Computed values

[r²SCAN+rVV10] hydroxylated α-Al2O3(0001) surface with 15.3 bridging OH groups per nm², band of the antisymmetric Al-O stretch of OH bonded to two Al (mixed with the skeletal bend at Al bonded to six O; bend of OH bonded to two Al; one mode per cell) at the reacting site after the step O-H* + O-HfCl3* → (O)2HfCl2* + HCl (earlier: HfCl4 binds at O-H and loses Cl as HCl), 1.4 nm² cell (remark: not checked against measurements; the product may have lower forms; less sure, as it couples to atoms that were held): absolute IR intensity A per cell (E-field perpendicular to the surface) = 4.5 km/mol
[rev-vdW-DF2] otherwise H-covered Si(001)-2×1, band of the Ge-H stretch of GeH bonded to Ge and two Si (one mode per cell) at the reacting site after the step AsH3(g) → AsH2* + H* (at the two atoms of one dimer (bare Ge and bare Ge)), 2.4 nm² cell (remark: not checked against measurements; the product may have lower forms): absolute IR intensity A per cell (E-field perpendicular to the surface) = 21 km/mol
[r²SCAN+rVV10] α-cristobalite SiO2(101) surface with 4.9 single silanol groups per nm², band of the Si-O stretch of OH bonded to Si (mixed with the bend of OH bonded to Si; motion of the slab's own bonds; the lower in wavenumber of 2 such; 2 modes per cell) at the reacting site before the step O-MoCl4* + H2O → O-MoCl3(OH)* + HCl (earlier: MoCl5 binds at O-H and loses Cl as HCl), 1.6 nm² cell (remark: not checked against measurements): absolute IR intensity A per cell (E-field perpendicular to the surface) = 30 km/mol
[rev-vdW-DF2] AlN(10-10) fully covered with Al–NH2 and N–H groups (one adsorbate per top-layer Al or N), band of the bend of NH bonded to three Al (the higher in wavenumber of 2 such; 2 modes per cell) at the reacting site before the step N-H* + HfCl4 → N-HfCl3* + HCl, 0.9 nm² cell (remark: not checked against measurements): absolute IR intensity A per cell (E-field perpendicular to the surface) = 0.1 km/mol
[DFT-PBEsol] β-Si3N4(0001) covered with NH2 (6.0 nm⁻²) and NH (6.0 nm⁻²), band of the rock of CH3 bonded to N (the 2nd highest in wavenumber of 3 such; 2 modes per cell) at the reacting site after the step N-H* + SiMe2(NMe2)2 → N-SiMe(NMe2)2* + CH4, 1.5 nm² cell (remark: not checked against measurements; the product may have lower forms; rough, from few k-points): integrated IR absorption intensity per cell, summed over both in-plane polarisations = 4.6 km/mol
[DFT-PBEsol] Ge(100)-(2×1), with one OH and one H on each dimer, and every OH on the same side of the row, band of the symmetric N-C stretch of CH3 bonded to N (mixed with the rock of CH3 bonded to N; 3 modes per cell) at the reacting site after the step O-H* + Hf(NMe2)4 → O-Hf(NMe2)3* + HNMe2, 1.3 nm² cell (remark: not checked against measurements; the product may have lower forms; rough, from few k-points): integrated IR absorption intensity per cell, summed over both in-plane polarisations = 360 km/mol
[DFT-PBEsol] GaN(0001) with 0.75 ML NH2 and 0.25 ML NH3 on the top-layer Ga atoms, band of the symmetric N-H stretch of weakly hydrogen-bonded NH2 bonded to Ga (6 modes per cell), 1.0 nm² cell (remark: not checked against measurements; the slab has an unscreened polarization field; rough, from few k-points): integrated IR absorption intensity per cell, summed over both in-plane polarisations = 190 km/mol
[DFT-PBEsol] amorphous HfO2 with 6.7 F atoms/nm², band of the Hf-F stretch of F bonded to two Hf (mixed with the skeletal bend at Hf bonded to four F and three O; 2 modes per cell), 1.2 nm² cell (remark: not checked against measurements; one small patch, and a learned potential made the glass; less sure, as it couples to atoms that were held): absolute IR intensity A per cell (E-field perpendicular to the surface) = 35 km/mol
[DFT-PBEsol] Ru(0001), with a quarter layer of O in hcp hollows (2×2), band of the symmetric Ru-O stretch of O bonded to three Ru (mixed with the motion of the slab's own bonds; 4 modes per cell), 1.0 nm² cell (remark: not checked against measurements): absolute IR intensity A per cell (E-field perpendicular to the surface) = 12 km/mol
[rev-vdW-DF2] Si0.5Ge0.5(100)-(2×1), with one H on each dimer atom, band of the Ge-H stretch of GeH bonded to Ge and two Si (one mode per cell) at the reacting site after the step Si-H* + HfCl4 → Si-HfCl3* + HCl, 1.2 nm² cell (remark: not checked against measurements; one random arrangement of the alloy; the product may have lower forms): absolute IR intensity A per cell (E-field perpendicular to the surface) = 12 km/mol
[r²SCAN+rVV10] (0001) face of 4H-SiC with each surface silicon capped by a single OH group, band of the Si-O stretch of OH bonded to Si (mixed with the motion of the slab's own bonds; the higher in wavenumber of 2 such; one mode per cell), 1.0 nm² cell (remark: not checked against measurements; an idealized termination): absolute IR intensity A per cell (E-field perpendicular to the surface) = 400 km/mol